Computed values

formula  case  theory  remark  result
regular C-O bond near the SiO2/4H-SiC(1-100) interface  0.4 Å into the amorphous SiO2 from interface 1, total charge 0, reaction: C-O + HF → C-F + H-O  HSE06  one path at one site in one model; may include a change elsewhere in the stack; not checked against measurements  relative energy of the initial state (zero: separated neutral site and HF gas molecule) 0.05 eV; energy of the transition state with respect to the neutral site plus free HF 2.18 eV; EFS relative to neutral site + HF(g) 1.21 eV
V_O defect in the interface region of GeO2 on Ge(001)  1.9 Å into the amorphous GeO2 from interface 1, total charge 0, reaction: Ge-Ge + HF → Ge-F + H-Ge  r2SCAN+rVV10  one path at one site in one model; an end point may not be fully relaxed; not checked against measurements  relative energy of the initial state (zero: separated neutral site and HF gas molecule) -0.52 eV; energy of the transition state with respect to the neutral site plus free HF 1.26 eV
an O vacancy near the interface of HfO2/SiO2 on Si(110)  0.5 Å into the amorphous SiO2 from interface 1, the upper (110) face of Si against SiO2, total charge 0, reaction: Si-Si + HF → Si-F + H-Si  r²SCAN  one path at one site in one model; not checked against measurements  relative energy of the initial state (zero: separated neutral site and HF gas molecule) 1.12 eV; energy of the transition state with respect to the neutral site plus free HF 1.35 eV; EFS relative to neutral site + HF(g) -1.21 eV
near-interface V_O, SiO2 on the polar faces of GaN  6.1 Å into the amorphous SiO2 from interface 1, the Ga face, (0001), of GaN against SiO2, total charge 0, reaction: Si-Si + HF → Si-F + H-Si  RPBE  one path at one site in one model; may include a change elsewhere in the stack; not checked against measurements  relative energy of the initial state (zero: separated neutral site and HF gas molecule) 0.27 eV; energy of the transition state with respect to the neutral site plus free HF 1.47 eV; EFS relative to neutral site + HF(g) -2.42 eV